[r2SCAN+rVV10] otherwise H-terminated Si(110), gain peak (mostly the Si-H stretch of SiH3 bonded to Si) in the infrared difference spectrum (after less before, reacting groups only, field normal to the surface, 20 cm-1 line width) of the step Si2H6(g) → Si2H5* + H* (at two bonded surface atoms (bare Si and bare Si)), simulation cell of 1.3 nm² (remark: the product may have lower forms): wave number (harmonic) = 2192 cm⁻¹
[rev-vdW-DF2] bare α-quartz SiO2(0001), closed by siloxane bridges, band of the antisymmetric Si-O stretch of O bonded to Hf and two Si (the lower in wavenumber of 2 such; one mode per cell) at the reacting site after the step HfCl4 → HfCl3* + Cl*, simulation cell of 1.4 nm² (remark: such values missed their lab check in r2SCAN+rVV10; the product may have lower forms): wave number (harmonic) = 963 cm⁻¹